First-principles data

In$_4$Al$_2$N$_3$As$_3$ in #156 | r2SCAN meta-GGA | unit cell dimension a: 3.790 angstrom | cell length c: 18.96 angstrom | ρ: 5.491 g/cc | mean distance to the closest neighbouring atom: 2.218 angstrom